Q: What does LDA on r²SCAN+rVV10 geometries give for a substrate-free ZrO₂ film with a thickness of 6 cation layers, cut parallel to the (001) plane of the polar Pca21 crystal (polar c axis, 1×2 supercell, 3 F⁻ adsorbed on the positive surface and as many O replaced by F on the negative surface per 53 Å² cell) (remark: not checked against measurements; it may have no barrier to the lower form; only metastable)?
A: The vacuum level at the polarization's positive face minus that at its negative face is -0.31 eV.